Task: estimate the SCAN+rVV10 result for In2AlNP2 in #119.
Answer: formation energy -0.3 eV per atom

Task: estimate the MS0 result for As4Se5 in #11.
Answer: calculated band gap 1.3 eV

Q: What does SOGGA give for BaCuAl6 in #123?
A: The lowest optical phonon at the zone centre (negative if imaginary) is 90.17 cm⁻¹.

Task: estimate the DFT-PBEsol result for ordered Hf0.75Ti0.25C in #123.
Answer: density of states within about 0.2 eV of the Fermi level 0.149 states/eV per atom, shear modulus (Hill average) 187.6 GPa, Young's modulus (Hill average) 449.9 GPa, elastic constant C11 492.6 GPa, elastic constant C12 148.4 GPa and elastic constant C13 104.7 GPa

Task: estimate the DFT-PBEsol result for TaCu5 in #189.
Answer: resistivity times mean free path, ρλ (in the basal plane) 11.37 10⁻¹⁶ Ω m², resistivity times mean free path, ρλ (along c) 19.44 10⁻¹⁶ Ω m², Poisson's ratio (Hill average) 0.350, longitudinal speed of sound in a polycrystal 4.850 km/s, transverse speed of sound in a polycrystal 2.330 km/s and elastic Debye temperature 336.6 K

Task: estimate the SOGGA11 result for SrSn5 in #191.
Answer: volume 30 Å³ per atom

Q: What does HSE12s give for ordered Rb0.5Na0.5AlSi in #99?
A: The calculated band gap is 0.0 eV.

Q: What does DFT-PBEsol give for Pt2IrAg in #47?
A: The resistivity at 300 K is 20 μΩ cm.

Q: What does BEEF-vdW give for Ag4AuSn in #5 (-2.4% uniaxial deformation along [001])?
A: The density of states within about 0.2 eV of the Fermi level is 0.298 states/eV per atom and the uniaxial stress, positive in tension is -1.539 GPa.

Task: estimate the DFT-PBEsol result for CoNiAg4 in #123.
Answer: bulk modulus 144 GPa

Task: estimate the DFT-r2SCAN result for PdPtNi8 in P4/m.
Answer: density 11.08 g/cm³, mean distance to the nearest neighbour 2.473 Å, lattice constant a 5.676 Å, lattice constant c 3.586 Å, mean distance from Pt to its 12 nearest neighbours 2.549 Å and mean distance from Pd to its 12 nearest neighbours 2.554 Å

Task: estimate the DFT-PBEsol result for L10 TaIr.
Answer: bulk modulus 299 GPa